Calculated properties

Calculations on an inhibitor layer of (dimethylamino)trimethylsilane (bound by SiMe3(NMe2) + H* → SiC3H9* + C2H7N) on methylated amorphous SiO2 (a model of SiOCH), with 2.8 Si-CH3 and 1.4 OH per nm² (1.45 nm² cell) with r²SCAN+rVV10 (remark: this method missed its lab check on layers' densities and losses; another form might fill its gaps; one patch of a glass that a learned potential made; the slab may have a lower form) yield a coverage-dependent reaction energy per added molecule (0 to 0.7 molecules per nm²) of -1.00 eV and a coverage-dependent reaction energy per added molecule (0.7 to 1.4 molecules per nm²) of 0.22 eV.

With optB88-vdW//rev-vdW-DF2, we obtain for H atom transfer from adsorbed SiHI to the Si-terminated TaSi₂(101̄2) surface, leaving SiI* (remark: the same calculation in rev-vdW-DF2 missed its lab check) an activation energy from the adsorbed reactant of 0.03 eV.

With PBE0-D3(BJ)/SMD//B3LYP-D4, we obtain for the aqueous cleavage of the Si-H bond of Si(OSiH3)3-H (a cluster model of silicon's native oxide) by water (helped by ethylenediamine) (3 additional explicit water molecules, 1 M etchant, associative mechanism) (remark: this method missed its lab check) a Gibbs free energy of activation ΔG‡ at 25 °C for the greatest climb from the reactants or any previously reached minimum of 57.9 kJ/mol and a log10(k_Eyring/s⁻¹) per bond at 25 °C with 1 mol/L etchant of 2.7.

With r²SCAN+rVV10//rev-vdW-DF2, we obtain for C₆H₆* dissociation to cyclo[CCHCHCHCHCH]* and H* over Cu(111) (remark: not checked against measurements) a ΔE_rxn (species adsorbed separately) of 0.71 eV.

With r²SCAN+rVV10, we obtain for the band of the wag of SiH2 bonded to two Si (2 modes per cell) at the reacting site before the step H* + H* → H2(g) (with both atoms from the first of two neighbouring top atoms that aren't dimerised (SiH-H and SiH-H); each site atom also has an outer H) on Si(001)-(2×1) surface covered with adsorbed hydrogen (cell area 2.4 nm²) (remark: not checked against measurements; this method's intensities are noisy on Si and Ge, and weak ones by twofold or more) an infrared intensity I⊥ (per cell, field perpendicular to the surface plane) of 0.3 km/mol.

With PBEsol ΔSCF on r²SCAN+rVV10 geometries, we obtain for a surface Hf atom (bonded to 6 O, and to 2 F of the adsorbate; 2.0 Å below the adsorbate-free surface's top heavy atom) beside the adsorbed product of the step O-MoF5* + H2O → O-MoF4(OH)* + HF (earlier: MoF6 binds at O-H and loses F as HF) on OH-terminated m-HfO₂(1̄11) (terminal OH: 2.3 nm⁻², bridging OH: 2.3 nm⁻²) (adsorbed at an areal density of 0.76/nm²) (remark: its lab check passed, but had no case like this; its calibration, in a metal, may not carry over; the product may have lower forms; less sure for a transition metal in a compound) a Hf 4f7/2 binding energy (referenced to the vacuum level of the adsorbate-free surface, calibrated to one measured line) of 21.31 eV.

Calculations on the reaction Ru(C2H5)Cp(CO)2* + O* → Ru(CH3CH)Cp(CO)2* + OH* on Ru(10-11) with rev-vdW-DF2 yield a stretched C-H bond length in the TS geometry (bond breaking) of 1.45 Å, a length of the forming H-O bond in the transition state of 1.33 Å, an imaginary frequency of the transition state (magnitude, rigid slab) of 1499 1/cm, a q_ads(TS), net Bader charge of -1.66 e and a zero-point vibrational energy correction to the forward reaction barrier of -0.13 eV.

Calculations on an adlayer of CH3CH(CH2)CH3 on Al/Ir-terminated IrAl(110) (1.02 nm² cell) with rev-vdW-DF2 (remark: not checked against measurements; the surface itself rearranges; a forced packing, past saturation) yield an average formation energy per adsorbate at a coverage of 6.8 nm⁻², relative to gas-phase CH₄ and H₂ of 3.54 eV.

Calculations on Cd on Ga's site next to a vacancy of N in wurtzite GaN (P63mc) (net spin 0 μB at charge +2 and 1 μB at charge +1) with DD-r²SCAN (remark: one charge is never the lowest (negative U)) yield a trap level Et − Ev (2+/+) of 0.88 eV and a trap depth Ec − Et (2+/+) of 2.81 eV.

Calculations on an isolated Cu adatom on W(110) whose top layer contains Bi at a fraction of 1/4 with r²SCAN+rVV10 (remark: the added element's arrangement is assumed) yield a dTS(ad–W), shortest, lowest-barrier hop of 2.42 Å, a transition-state height above the clean surface's topmost atom, for the lowest-barrier hop of 1.26 Å, a Bader charge in the transition state (TS) of the easiest hop of -0.07 e and an abs(μ_spin) on the adatom (Hirshfeld, easiest-hop saddle) of 0.00 μB.

Calculations on a free-standing 3.94 nm thick (100) film of Mo (Im-3m) (25 atomic layers) with RPBE on rescaled r²SCAN geometries (remark: not checked against measurements) yield an excess energy with respect to bulk at 0 K of 0.152 eV per atom and a surface excess energy based on nominal area at 0 K of 3.03 J m⁻².

With DD-r²SCAN + one-dimensional multiphonon theory with HSE06 coupling, we obtain for a vacancy of Ga next to interstitial H in InGaZnO4 (P2/m) (with its cations ordered, net spin 0 μB at charge 0 and 1 μB at charge -1, in a metastable form at charge 0) (remark: one charge is never the lowest (negative U); a lower electronic state was found; the carrier changes its orbital on the way; other routes probably dominate; such values missed their lab check badly, and real capture can be far faster) a direct multiphonon hole capture cross-section at 300 K, charge state -1 of 2.1e-18 cm².

With rev-vdW-DF2//r²SCAN+rVV10, we obtain for the etch step HF(g) → F (on 1 Pt) + H (on 1 O) (HF splitting its H-F bond, starting over Pt and O) on Pt(111), with a quarter layer of O in fcc hollows (2×2) (1.07 nm² cell) (remark: not checked against measurements; its electronic state is in doubt) a ΔE‡ relative to the adsorbed state of 0.30 eV, a transition state energy with respect to the separated reactants of 0.09 eV, an activation barrier in the reverse direction of 0.15 eV and a highest overall barrier between any state and a later state on the energy profile of 0.30 eV.

Calculations on a wurtzite-phase AlN (0001) layer between two grounded Ru (0001) contacts (12 cation planes thick, hcp Ru strained to fit the film, abrupt single-domain model, planes counted from the interface that the polarization points away from) with r²SCAN+rVV10 (remark: not checked against measurements) yield a LDOS at EF (cation plane 1) of 0.0064 per eV per cation, a LDOS at EF (cation plane 2) of 0.00060 per eV per cation, a LDOS at EF (cation plane 3) of 6.1e-05 per eV per cation, a LDOS at EF (cation plane 4) of 6.4e-06 per eV per cation, a LDOS at EF (cation plane 5) of 6.8e-07 per eV per cation and a LDOS at EF (cation plane 6) of 1.3e-07 per eV per cation.

Calculations on interstitial F in a non-crystalline In-Ga-Zn mixed oxide (In:Ga:Zn = 3:1:2 by moles of metal) (fluoride site in the -1 state, F–cation distances 1.99 Å (Ga) and 2.28 Å (In), EF at the CB edge, ref. ½F₂) with HISS (remark: a learned potential made the glass; not checked against measurements; one site in one model) yield a formation energy of the defect in the -1 charge state of -3.44 eV.

Calculations on the gas-phase dissociative electron attachment e⁻ + Ge(vinyl)4 → Ge(vinyl)3⁻ + C2H3 with r²SCAN-D4//ωB97X-D3(BJ) (remark: not checked against measurements) yield a thermochemical threshold Eth(0 K) of 1.72 eV.